First-principles data

r2SCAN predicts that Pd$_{2}$CaP in Pnma has an interband ε2 (0.5 eV) of 30, an interband ε2 (0.75 eV) of 24, an interband ε2 (1 eV) of 18, an interband ε2 (1.25 eV) of 13, an interband ε2 (1.5 eV) of 12 and an interband ε2 (2 eV) of 15. r2SCAN predicts that Ba2CaNpO6 in P21/c has a sizes of spin moments (with spin-orbit coupling, Np) of 0.94 μB and a net spin moment (with spin-orbit coupling) of 0.95 μB per formula unit. r2SCAN shifted to the HSE06 gap gives PaKRb$_{2}$F$_{8}$ in I$\bar{4}$m2 a refractive index at long wavelengths of 1.48, an electronic permittivity of 2.18, a refractive index at 589 nm of 1.49, a birefringence at long wavelengths of 0.000, a birefringence at 589 nm of 0.000 and a Abbe number of 65. r2SCAN gives NiCeSi in I4$_{1}$md a resistivity times mean free path along worst axis of 45.7 ×10⁻¹⁶ Ω m² and a spin polarisation of current of -36 %.